DFT results

| formula | symmetry | case | method | remark | result |
|---|---|---|---|---|---|
| gallium(III) nitride | - | Zn-on-Ga substitution paired with a Mg-on-Ga substitution, charge 0, spin 1, about Cs symmetry, nucleus: Ga with 4 N at 1.94 to 1.95 Å, 4.91 Å from the atom with the most spin, mean of 2 alike | r2SCAN on HSE06 geometries | probably depends on the cell's size; the sign means little, as η is near 1 | ⁶⁹Ga quadrupolar coupling constant CQ 1.75 MHz |
| beta-Ga2O3 | C2/m | Li on Ga's site next to Li on Ga's site, charge -1, spin 1/2, on the Ga site with 4 O at a mean 1.84 Å and the Ga site with 4 O at a mean 1.84 Å, about C2 symmetry, nucleus: Ga with 4 O at 1.83 to 1.86 Å, 1.84 Å from the atom with the most spin, mean of 2 alike | DFT-HSE06 | - | ⁶⁹Ga quadrupolar coupling constant CQ -15.0 MHz; asymmetry parameter η 0.56; ∫(ρ↑ − ρ↓) dV over the atom's Voronoi cell -0.004 electrons; s-orbital spin population in the atom's PAW sphere -0.004 electrons; p-orbital spin population in the atom's PAW sphere -0.005 electrons; d-projected spin magnetization within the atom's PAW sphere 0.004 electrons |